Calculated properties

compound & symmetry & method & remark & result \\
\hline
Ca2AgAlS4 & I-42m & DFT-PBEsol & - & mean electronic relative permittivity 4.829; long-wavelength refractive index (mean over directions) 2.197; birefringence (extraordinary less ordinary index) -0.086 \\
orthorhombic CdBe$_2$S$_2$Se & Cmc2$_1$ & DFT-PBEsol & - & mean electronic relative permittivity 6.285; long-wavelength refractive index (mean over directions) 2.507 \\
monoclinic SnCd$_4$GeO$_8$ & C2/m & r2SCAN+D3(BJ) & doubtful & mean electronic relative permittivity 4.495; long-wavelength refractive index (mean over directions) 2.120 \\
monoclinic NbTaGa$_2$O$_8$ & Cm & DFT-PBEsol & - & mean electronic relative permittivity 4.429; long-wavelength refractive index (mean over directions) 2.104 \\